Simulation summary

At the r²SCAN+rVV10 level, the (1 1 0) facet of orthorhombic Hg3Te2I2 (#35) shows a surface energy of 0.25 J m-2.